| formula | symmetry | theory | result |
|---|---|---|---|
| LaIrZnAl | R3m, rhombohedral | r2SCAN meta-GGA | imaginary dielectric function ε2 (interband only) at 0.5 eV 49; imaginary dielectric function ε2 (interband only) at 0.75 eV 45; imaginary dielectric function ε2 (interband only) at 1 eV 48; imaginary dielectric function ε2 (interband only) at 1.25 eV 33; imaginary dielectric function ε2 (interband only) at 1.5 eV 21; imaginary dielectric function ε2 (interband only) at 2 eV 10 |
| AcH2Br | P-3m1, trigonal | HSE06 hybrid DFT | calculated band-gap energy 3.70 eV |
| Ta6Si5 | Ibam, orthorhombic | r2SCAN meta-GGA | formation energy -0.52 eV per atom |
| La3O3S | R-3 | r2SCAN + spin-orbit coupling | SOC-induced valence-band spin splitting 0.00 meV; valence-band spin-splitting strength αv 0.00 eV Å; conduction-electron spin splitting 0.00 meV; spin-splitting parameter α of the conduction band 0.00 eV Å |
| Cs6UO6 | R-3, rhombohedral | r2SCAN shifted to the HSE06 gap + spin-orbit coupling | direct absorption onset at α = 1 μm⁻¹ 4.13 eV; calculated optical absorption onset relative to Eg 0.75 eV; direct absorption onset at α = 10 μm⁻¹ 4.88 eV; direct optical absorption coefficient α at λ = 589 nm 0.00 per μm; ideal solar cell efficiency for a 0.5 μm thick absorber with direct absorption only 0.1 % |
| Gd2S3-type Y2O3 | - | r2SCAN meta-GGA | effective mass of holes in the a direction 1.9 mₑ; hole mass parallel to the c-axis 2.6 mₑ; hole effective mass along the b axis 4.1 mₑ |
| Y6In5Ga | Cmmm, orthorhombic | r2SCAN meta-GGA | shear elastic modulus 23.9 GPa; Young's modulus (Y) 63.7 GPa; negative ratio of transverse to axial strain 0.33; density ρ 6.30 g/cm³; B 62.1 GPa; universal anisotropy factor AU 5.2 |
| Sc5MgP6 | C2/m, monoclinic | r2SCAN meta-GGA | CIE L* 66; colour parameter a* 3; colour coordinate b* 0.00; colour coordinate C* (CIELAB) 4 |